DFT results

GGA-PBEsol predicts that monoclinic Sr2ZnPAs(1 0 0) (space group P21/m, #11) (7.0 Å thick) has an electron affinity of 2.8 eV.